First-principles data

Within OFR2, the Y(Zr) defect in ZrB2 [P-3m1, No. 164] (1 in 18) is found to have a DOS within ~0.4 eV of E_F of 0.081 states/eV per atom.
The Nb(Ta) defect in TaTi3Si2Ge2 [Pmm2, No. 25] (1 in 4) was studied in HSE06 hybrid DFT, where its DOS within ~0.4 eV of E_F equals 0.391 states/eV per atom.
Within DFT (PBEsol), the Mn(Ti) defect (14-fold site) in Ti5Ni3 [P4/mmm, No. 123] (1 in 20) is found to have a DOS within ~0.4 eV of E_F of 1.074 states/eV per atom.
Sn2CdTe3 [Fmmm, No. 69] was studied in r2SCAN meta-GGA, where its DOS within ~0.4 eV of E_F equals 0.190 states/eV per atom.
The neutral Co(Ni) defect in FeCoNi4S8 [I-4m2, No. 119] (28-atom cell) was studied in HSE06 hybrid DFT, where its DOS within ~0.4 eV of E_F equals 0.336 states/eV per atom.
Within GAM, Al substituting for Mg in Ca2MgCu2 [P-3m1] (1 in 6) (remark: doubtful: it relaxed to a cell whose proportions differ from the given one's by over 8%) is found to have a DOS within ~0.4 eV of E_F of 0.688 states/eV per atom.
V4AlC2 [Cmcm, No. 63] was studied in GAM, where its DOS within ~0.4 eV of E_F equals 0.667 states/eV per atom.
The neutral O(i) defect in La5SnGe2 [Fmmm, No. 69] (32-atom cell) was studied in r2SCAN meta-GGA, where its DOS within ~0.4 eV of E_F equals 0.896 states/eV per atom.
The neutral Vac(Si) defect (6-fold site) in Sc3Si5 [P1, No. 1] (32-atom cell) was studied in r2SCAN meta-GGA, where its DOS within ~0.4 eV of E_F equals 0.348 states/eV per atom.
Ta substituting for W in Ra2ScWO6 [Fm-3m] (1 in 4) was studied in BEEF-vdW, where its DOS within ~0.4 eV of E_F equals 0.273 states/eV per atom.
Within HSE06 hybrid DFT, the neutral Vac(Ni) defect (next to 6 Fe and 6 Ni) in Fe3PtNi4 [R-3m, No. 166] (32-atom cell) is found to have a DOS within ~0.4 eV of E_F of 0.323 states/eV per atom, a spin polarization near the Fermi level of -42.24 % and a maximum atom-resolved spin moment of 3.339 μ_B.
The neutral Vac(Au) defect in ZrAuAl2 [P4/mmm, No. 123] (32-atom cell) was studied in DFT (PBEsol), where its DOS within ~0.4 eV of E_F equals 0.453 states/eV per atom.
Within DFT-LDA, the F(O) defect (next to 3 Cd and 1 Cu) in CuCdZn2O4 [P3m1, No. 156] (25% F) is found to have a DOS within ~0.4 eV of E_F of 0.246 states/eV per atom, a total spin magnetic moment of the cell of 0.000 μ_B and a maximum atom-resolved spin moment of 0.000 μ_B.
The neutral Vac(K) defect in K2ZrTaO6 [Fm-3m, No. 225] (30-atom cell) was studied in r2SCAN meta-GGA, where its DOS within ~0.4 eV of E_F equals 0.562 states/eV per atom.
The neutral Vac(Pt) defect (next to 2 Fe, 7 Ni and 3 Pt) in Fe2Pt5Ni5 [C2/m, No. 12] (36-atom cell) was studied in DFT (PBEsol), where its DOS within ~0.4 eV of E_F equals 1.224 states/eV per atom, its spin polarization near the Fermi level equals -32.83 %, its total spin magnetic moment of the cell equals 31.86 μ_B and its maximum atom-resolved spin moment equals 3.022 μ_B.
SrNi2Si2N [I4/mmm, No. 139] was studied in SOGGA11, where its DOS within ~0.4 eV of E_F equals 0.365 states/eV per atom.
The Hf(Ti) defect in corundum-type Ti2O3 [R-3c, No. 167] (1 in 16) was studied in r²SCAN+SOC (remark: doubtful: the average over energy may be far from the value at the Fermi level itself, and can even change the other way), where its DOS within ~0.4 eV of E_F equals 0.546 states/eV per atom.
Within PBEsol+SOC, a neutral O vacancy (10-fold site) in CaPuO4 [R-3m] (24-atom cell) (remark: doubtful) is found to have a DOS within ~0.4 eV of E_F of 0.598 states/eV per atom.
Within DFT (PBEsol), the S(Te) defect in Pt2AuTe3 [P-3m1, No. 164] (1 in 18) is found to have a DOS within ~0.4 eV of E_F of 0.395 states/eV per atom.
Zr4OsRu3Fe4Sn4 [P-43m, No. 215] was studied in AM05, where its DOS within ~0.4 eV of E_F equals 0.375 states/eV per atom.
Within r²SCAN+SOC, the P(C) defect (site 2 of 2) in TiNbC [R3m, No. 160] (1 in 8) is found to have a DOS within ~0.4 eV of E_F of 0.599 states/eV per atom.
Within GFN1-xTB (tight binding), Zn substituting for Nb (site 1 of 2) in NbSe2 [P63/mmc] (1 in 12) (remark: doubtful: it relaxed to a cell whose proportions differ from the given one's by over 8%) is found to have a DOS within ~0.4 eV of E_F of 1.041 states/eV per atom.
Within TM, Si substituting for Al (next to 6 Al, 6 Cu and 2 Ni) in Ir2NiCu2Al5 [Amm2] (1 in 20) is found to have a DOS within ~0.4 eV of E_F of 0.303 states/eV per atom.
The neutral O(i) defect in Co2AuTe4 [I41/amd, No. 141] (28-atom cell) was studied in HSE06 hybrid DFT, where its DOS within ~0.4 eV of E_F equals 0.251 states/eV per atom.